Calculated properties

[r²SCAN] LaNiRhSi2 (space group No. 119): free-carrier plasma frequency = 4.27 eV, root mean square (RMS) electron velocity on the Fermi surface = 4.71 ×10⁵ m/s, bulk resistivity × electron mean free path = 13.8 ×10⁻¹⁶ Ω m², ωp,min = 3.77 eV, highest plasma frequency ωp in any direction = 5.13 eV, ρλ product along the best axis = 10.7 ×10⁻¹⁶ Ω m²
[r²SCAN+rVV10] Cs6H4S (space group No. 63): V/N = 33.6 Å³ per atom
[r²SCAN] K2SbF5 (space group No. 63): ⟨q_Bader⟩(K) = 0.91 e, ⟨q_Bader⟩(Sb) = 2.18 e, ⟨q_Bader⟩(F) = -0.80 e
[r²SCAN] Sc7HfZr4 (space group P2/m): Hf-site Vzz = -6.87 ×10²¹ V/m², EFG asymmetry (Hf) = 0.90, modulus of the hafnium nuclear quadrupole coupling e²Qq/h = 560 MHz, position of the highest-frequency peak in the hafnium NQR spectrum = 110 MHz
[r²SCAN+rVV10] AgCu2TaSe4 (space group No. 111): mean atoms-in-molecules (AIM) basin volume for Ag = 23.1 Å3, mean atoms-in-molecules (AIM) basin volume for Cu = 14.6 Å3, mean atoms-in-molecules (AIM) basin volume for Ta = 14.5 Å3, mean atoms-in-molecules (AIM) basin volume for Se = 31.7 Å3
[r²SCAN] SrRh12Si6 (space group No. 166): absorptive part of the interband relative permittivity at 3 eV = 12, absorptive part of the interband relative permittivity at 5 eV = 6.7
[r²SCAN+rVV10] C3H8NO5P (space group No. 14): me* along c = 4.7 m_0, electron effective mass along b = 16 m_0
[r²SCAN] Ag2ZnF4 (space group No. 55): occupation n_4d per Ag atom = 9.9, occupied Ag 4d band center relative to the valence band maximum = -1.02 eV, occupation n_3d per Zn atom = 10, occupied Zn 3d band center relative to the valence band maximum = -4.08 eV, occupation n_2p per F atom = 5.7, occupied F 2p band center relative to the valence band maximum = -3.87 eV
[r²SCAN] YRh2B2C (space group No. 139): absorption cross section per unit volume of a small sphere in water from 400 to 700 nm = 16 μm²/μm³, absorption cross section per unit volume of a small sphere in water from 700 to 1350 nm = 6.6 μm²/μm³
[r²SCAN] YSc2SnB (space group No. 123): free-carrier plasma frequency = 1.35 eV, root mean square (RMS) electron velocity on the Fermi surface = 2.70 ×10⁵ m/s, bulk resistivity × electron mean free path = 80.6 ×10⁻¹⁶ Ω m², ωp,min = 1.28 eV, highest plasma frequency ωp in any direction = 1.47 eV, ρλ product along the best axis = 69.3 ×10⁻¹⁶ Ω m²
[r²SCAN] VW4Mo2 (space group No. 2): ⟨q_Bader⟩(V) = 0.78 e, ⟨q_Bader⟩(W) = -0.20 e, ⟨q_Bader⟩(Mo) = 0.01 e
[r²SCAN+U shifted to the HSE06 gap] BaCr2O4 (space group No. 59): n∞ = 2.02, optical permittivity ε_opt = 4.10, refractive index at 589 nm = 2.07, double refraction at long wavelengths = 0.039, birefringence Δn at 589 nm = 0.046, Abbe number (νd) = 30
[r²SCAN+rVV10] Cs6MoP4 (space group No. 186): Mo-site Vzz = 1.20 ×10²¹ V/m², EFG asymmetry (Mo) = 0.00, modulus of the molybdenum nuclear quadrupole coupling e²Qq/h = 0.638 MHz, position of the highest-frequency peak in the molybdenum NQR spectrum = 0.192 MHz
[r²SCAN] Y3Rh4In7 (space group No. 12): mean atoms-in-molecules (AIM) basin volume for Y = 16.7 Å3, mean atoms-in-molecules (AIM) basin volume for Rh = 24.2 Å3, mean atoms-in-molecules (AIM) basin volume for In = 21.7 Å3
[r²SCAN] Hf3Zr2Mn (space group Cmmm): free-carrier plasma frequency = 3.24 eV, root mean square (RMS) electron velocity on the Fermi surface = 3.93 ×10⁵ m/s, bulk resistivity × electron mean free path = 19.7 ×10⁻¹⁶ Ω m², ωp,min = 2.62 eV, highest plasma frequency ωp in any direction = 3.83 eV, ρλ product along the best axis = 14.9 ×10⁻¹⁶ Ω m²
[r²SCAN] Y3Ni2Sn3 (space group Cmcm): ε1 at 633 nm = 4.3, ε″(633 nm) = 16